First-principles data

compound & system & theory & remark & result \\
\hline
amorphous indium zinc oxide with an atomic In:Zn ratio of 1:5 & O atom (bonded to 1 In and 3 Zn at 1.97 to 2.11 Å), melt-quench model no. 4, without defects & HSE06 on r2SCAN geometries & such values missed their lab check; a learned potential made the glass & electric quadrupole coupling constant C_Q of the O-17 nucleus 3.31 MHz \\
amorphous gallium zinc oxide with an atomic Ga:Zn ratio of 1:1 & O atom (bonded to 1 Ga and 2 Zn; 3.41 Å from the defect) at interstitial H (charge +1; as a hydroxyl; nearest metals Zn at 2.2 Å, Zn at 2.5 Å, Ga at 2.7 Å, Zn at 2.7 Å and Ga at 2.8 Å) & LAK on r2SCAN geometries & such values missed their lab check; a learned potential made the glass; includes a lasting rearrangement of the glass & electric quadrupole coupling constant C_Q of the O-17 nucleus 4.21 MHz \\
amorphous In-Ga-Zn-O (In:Ga:Zn = 2:1:2) & O atom (bonded to 3 In and 1 Zn; 2.82 Å from the defect) at an O vacancy with one H 2.1 Å away (charge -1; as H on metal; the missing O was bonded to 3 In and 1 Zn; the metals nearest to the vacant site are Zn at 1.7 Å, In at 1.7 Å, In at 2.1 Å, In at 2.6 Å and Zn at 3.6 Å) & r²SCAN & such values missed their lab check; a learned potential made the glass; it may ionize in a larger cell; metals trap two of the electrons, and in HSE06 such forms are almost never as stable as charge +1 & electric quadrupole coupling constant C_Q of the O-17 nucleus -2.63 MHz; EFG asymmetry parameter η 0.51 \\
amorphous In-Ga-Zn-O (In:Ga:Zn = 2:3:1) & O atom (bonded to 1 In, 2 Ga and 1 Zn at 1.95 to 2.28 Å), melt-quench model no. 4, without defects & HSE06 on r2SCAN geometries & such values missed their lab check; a learned potential made the glass & electric quadrupole coupling constant C_Q of the O-17 nucleus -1.80 MHz \\
amorphous gallium zinc oxide with an atomic Ga:Zn ratio of 2:1 & O atom (bonded to 1 Ga and 2 Zn; 3.91 Å from the defect) at interstitial H (charge -1; as a hydroxyl; nearest metals Ga at 2.5 Å, Zn at 2.5 Å, Zn at 2.5 Å, Zn at 2.6 Å and Ga at 2.7 Å) & r²SCAN & such values missed their lab check; a learned potential made the glass; metals trap two of the electrons; includes a lasting rearrangement of the glass; the sign means little, as η is near 1 & electric quadrupole coupling constant C_Q of the O-17 nucleus 4.43 MHz; EFG asymmetry parameter η 0.96 \\
amorphous In-Ga oxide (In:Ga = 3:1) & O atom (bonded to 2 In and 1 Ga at 1.80 to 2.34 Å), defect-free, quenched sample 5 & HSE06 on r2SCAN geometries & such values missed their lab check; a learned potential made the glass; the sign means little, as η is near 1 & electric quadrupole coupling constant C_Q of the O-17 nucleus 3.63 MHz \\
amorphous indium zinc oxide with an atomic In:Zn ratio of 1:2 & O atom (bonded to 4 Zn; 3.11 Å from the defect) at an O vacancy (charge +2; the missing O was bonded to 2 In and 2 Zn; nearest metals Zn at 1.7 Å, In at 2.2 Å, In at 2.3 Å, Zn at 2.9 Å and Zn at 3.2 Å) & r²SCAN & such values missed their lab check; a learned potential made the glass & electric quadrupole coupling constant C_Q of the O-17 nucleus 2.27 MHz; EFG asymmetry parameter η 0.29 \\
a-Ga$_{2}$O$_{3}$ & O atom (bonded to 3 Ga; 2.56 Å from the defect) (the higher in coupling of 2 such) at an O vacancy holding one H (charge +1; as H on metal; the missing O was bonded to 3 Ga; nearest metals Ga at 1.7 Å, Ga at 2.1 Å, Ga at 2.3 Å, Ga at 3.3 Å and Ga at 3.3 Å) & HSE06 on r2SCAN geometries & such values missed their lab check; a learned potential made the glass & electric quadrupole coupling constant C_Q of the O-17 nucleus 5.75 MHz \\
amorphous In-Ga oxide (In:Ga = 2:1) & O atom (bonded to 3 In and 1 Ga at 1.87 to 2.30 Å), defect-free, quenched sample 7 & HSE06 on r2SCAN geometries & such values missed their lab check; a learned potential made the glass & electric quadrupole coupling constant C_Q of the O-17 nucleus 3.70 MHz \\
amorphous In-Ga-Zn-O (In:Ga:Zn = 3:1:1) & O atom (bonded to 2 In and 2 Zn; 2.84 Å from the defect) at interstitial H (charge -1; as H on metal; nearest metals In at 1.9 Å, In at 2.2 Å, Ga at 2.8 Å, Zn at 2.9 Å and In at 2.9 Å) & HSE06 on r2SCAN geometries & such values missed their lab check; a learned potential made the glass; usually not the lowest form at this charge & electric quadrupole coupling constant C_Q of the O-17 nucleus -1.76 MHz \\
amorphous In-Ga-Zn oxide (In:Ga:Zn = 1:1:2) & O atom (bonded to 1 Ga and 2 Zn; 3.37 Å from the defect) at interstitial H (charge -1; as H on metal; nearest metals Zn at 1.6 Å, Zn at 1.9 Å, Ga at 2.5 Å, Zn at 2.6 Å and Ga at 3.0 Å) & HSE06 on r2SCAN geometries & such values missed their lab check; a learned potential made the glass; usually not the lowest form at this charge & electric quadrupole coupling constant C_Q of the O-17 nucleus 5.39 MHz \\
a-InGaZnO$_{4}$ & O atom (bonded to 1 In, 1 Ga and 1 Zn; 3.06 Å from the defect) (the lower in coupling of 2 such) at an O vacancy holding one H (charge -1; as H on metal; the missing O was bonded to 2 In and 2 Zn; nearest metals Zn at 1.8 Å, Zn at 2.0 Å, In at 2.1 Å, In at 2.6 Å and Zn at 3.8 Å) & LAK on r2SCAN geometries & such values missed their lab check; a learned potential made the glass; it may ionize in a larger cell; metals trap two of the electrons, and in HSE06 such forms are almost never as stable as charge +1 & electric quadrupole coupling constant C_Q of the O-17 nucleus 4.31 MHz \\
a-In$_{2}$O$_{3}$ & O atom (bonded to 4 In; 3.90 Å from the defect) at an O vacancy with one H 3.3 Å away (charge -1; as H on metal; the missing O was bonded to 3 In; the metals nearest to the vacant site are In at 1.4 Å, In at 1.9 Å, In at 2.3 Å, In at 3.1 Å and In at 3.8 Å) & r²SCAN & such values missed their lab check; a learned potential made the glass; metals trap two of the electrons, and in HSE06 such forms are almost never as stable as charge +1 & electric quadrupole coupling constant C_Q of the O-17 nucleus 2.66 MHz; EFG asymmetry parameter η 0.29 \\
amorphous In-Ga-Zn-O (In:Ga:Zn = 2:1:1) & O atom (bonded to 2 In and 2 Zn; 2.58 Å from the defect) at an O vacancy holding one H (charge -1; as H on metal; the missing O was bonded to 3 In and 1 Zn; nearest metals In at 1.8 Å, In at 2.1 Å, Zn at 2.2 Å, In at 2.3 Å and Ga at 3.2 Å) & LAK on r2SCAN geometries & such values missed their lab check; a learned potential made the glass; it may ionize in a larger cell; metals trap two of the electrons, and in HSE06 such forms are almost never as stable as charge +1 & electric quadrupole coupling constant C_Q of the O-17 nucleus -2.56 MHz \\
amorphous In-Ga-Zn-O (In:Ga:Zn = 5:1:3) & O atom (bonded to 1 In and 3 Zn; 3.43 Å from the defect) at an O vacancy with one H 3.0 Å away (charge -1; as H on metal; the missing O was bonded to 1 Ga and 2 Zn; the metals nearest to the vacant site are Ga at 1.6 Å, Zn at 1.7 Å, Zn at 2.0 Å, Zn at 3.0 Å and Zn at 3.2 Å) & r²SCAN & such values missed their lab check; a learned potential made the glass; it may ionize in a larger cell; metals trap two of the electrons, and in HSE06 such forms are almost never as stable as charge +1 & electric quadrupole coupling constant C_Q of the O-17 nucleus -4.67 MHz; EFG asymmetry parameter η 0.82 \\
amorphous In-Ga-Zn oxide (In:Ga:Zn = 3:1:2) & O atom (bonded to 1 In, 1 Ga and 1 Zn; 3.09 Å from the defect) at an O vacancy holding two H (charge 0; as two H on metals; the missing O was bonded to 2 In, 1 Ga and 1 Zn; nearest metals In at 2.0 Å, In at 2.2 Å, Ga at 2.3 Å, Zn at 2.8 Å and Ga at 3.3 Å) & LAK on r2SCAN geometries & such values missed their lab check; a learned potential made the glass; includes a lasting rearrangement of the glass & electric quadrupole coupling constant C_Q of the O-17 nucleus 5.25 MHz \\
amorphous In-Ga-Zn-O (In:Ga:Zn = 10:1:1) & O atom (bonded to 2 In and 1 Zn; 3.76 Å from the defect) at an O vacancy (charge 0; the missing O was bonded to 2 In and 1 Ga; nearest metals Ga at 1.5 Å, In at 1.6 Å, In at 2.3 Å, In at 3.2 Å and In at 3.5 Å) & r²SCAN & such values missed their lab check; a learned potential made the glass & electric quadrupole coupling constant C_Q of the O-17 nucleus 3.94 MHz; EFG asymmetry parameter η 0.08 \\
amorphous gallium zinc oxide with an atomic Ga:Zn ratio of 5:1 & O atom (bonded to 2 Ga and 1 Zn; 3.98 Å from the defect) at interstitial H (charge -1; as H on metal; nearest metals Zn at 1.7 Å, Ga at 1.7 Å, Zn at 2.5 Å, Ga at 2.9 Å and Ga at 3.1 Å) & r²SCAN & such values missed their lab check; a learned potential made the glass; usually not the lowest form at this charge & electric quadrupole coupling constant C_Q of the O-17 nucleus 6.12 MHz; EFG asymmetry parameter η 0.71 \\
amorphous In-Ga oxide (In:Ga = 1:5) & O atom (bonded to 3 Ga; 2.62 Å from the defect) at an O vacancy holding one H (charge -1; as H on metal; the missing O was bonded to 1 In and 2 Ga; nearest metals In at 1.8 Å, Ga at 2.0 Å, Ga at 2.2 Å, Ga at 3.3 Å and Ga at 3.5 Å) & r²SCAN & such values missed their lab check; a learned potential made the glass; metals trap two of the electrons, and in HSE06 such forms are almost never as stable as charge +1 & electric quadrupole coupling constant C_Q of the O-17 nucleus 5.41 MHz; EFG asymmetry parameter η 0.50 \\
amorphous In-Ga-Zn-O (In:Ga:Zn = 1:3:6) & O atom (neighbours Ga at 1.80 Å (which has 4 O), Zn at 1.91 Å (4 O), Zn at 1.92 Å (5 O); 3.78 Å from the defect) at an O vacancy (charge 0; the missing O was bonded to 2 Ga and 1 Zn; nearest metals Ga at 1.0 Å, Ga at 2.0 Å, Zn at 2.4 Å, Zn at 3.1 Å and Zn at 3.6 Å) & LAK on r2SCAN geometries & such values missed their lab check; a learned potential made the glass & electric quadrupole coupling constant C_Q of the O-17 nucleus 4.55 MHz; EFG asymmetry parameter η 0.64 \\
amorphous gallium zinc oxide with an atomic Ga:Zn ratio of 1:2 & O atom (bonded to 1 Ga and 2 Zn; 3.42 Å from the defect) at interstitial H (charge -1; as a hydroxyl; nearest metals Zn at 2.4 Å, Ga at 2.6 Å, Zn at 2.6 Å, Ga at 2.6 Å and Zn at 3.0 Å) & HSE06 on r2SCAN geometries & such values missed their lab check; a learned potential made the glass; metals trap two of the electrons, and in HSE06 such forms are almost never as stable as charge +1 & electric quadrupole coupling constant C_Q of the O-17 nucleus 4.03 MHz \\
amorphous indium zinc oxide with an atomic In:Zn ratio of 2:1 & O atom (bonded to 4 In; 3.56 Å from the defect) at an O vacancy (charge +2; the missing O was bonded to 3 In; nearest metals In at 2.0 Å, In at 2.0 Å, In at 2.2 Å, In at 3.4 Å and In at 3.4 Å) & LAK on r2SCAN geometries & such values missed their lab check; a learned potential made the glass; the sign means little, as η is near 1 & electric quadrupole coupling constant C_Q of the O-17 nucleus 1.40 MHz \\
amorphous In-Ga-Zn-O (In:Ga:Zn = 3:2:1) & O atom (bonded to 3 In; to 2 In and 1 Ga without the defect; 1.71 Å from the defect) at an O vacancy (charge +2; the missing O was bonded to 3 In and 1 Zn; nearest metals In at 2.3 Å, In at 2.3 Å, Zn at 2.5 Å, In at 2.5 Å and Ga at 3.4 Å) & r²SCAN & such values missed their lab check; a learned potential made the glass; includes a lasting rearrangement of the glass & electric quadrupole coupling constant C_Q of the O-17 nucleus 4.43 MHz; EFG asymmetry parameter η 0.34 \\
amorphous In-Ga-Zn-O (In:Ga:Zn = 4:1:1) & O atom (bonded to 2 In, 1 Ga and 1 Zn; 3.08 Å from the defect) at an O vacancy with one H 3.7 Å away (charge -1; as H on metal; the missing O was bonded to 4 In; the metals nearest to the vacant site are Ga at 1.7 Å, In at 1.7 Å, In at 1.8 Å, In at 3.2 Å and Zn at 3.6 Å) & LAK on r2SCAN geometries & such values missed their lab check; a learned potential made the glass; it may ionize in a larger cell; metals trap two of the electrons, and in HSE06 such forms are almost never as stable as charge +1; the sign means little, as η is near 1 & electric quadrupole coupling constant C_Q of the O-17 nucleus 1.18 MHz \\